r²SCAN ΔSCF on r²SCAN+rVV10 geometries gives a surface Zr atom (bonded to 6 O, and to S of the adsorbate; 1.1 Å below the adsorbate-free surface's top heavy atom) beside intact adsorbed MeSH on pristine monoclinic ZrO₂(-111) (adsorption density 0.75 nm⁻²) (remark: its lab check passed, but had no case like this; at best metastable, as a reacted form is lower; less sure for a transition metal in a compound) a core-level Zr 3d5/2 binding-energy shift (relative to the substrate's own line) of 0.08 eV, an initial-state part of the Zr 3d5/2 shift (relative to the substrate's own line) of 0.11 eV and a final-state (screening) part of the Zr 3d5/2 shift (relative to the substrate's own line) of -0.03 eV.